Al7P4Sb2As in P1, no. 1 by AM05 (remark: doubtful: it includes the strain energy of another functional's geometry) => ΔH_mix relative to Al7P4Sb3 (R3) and Al7P4As3 (R3) 4.376 meV per atom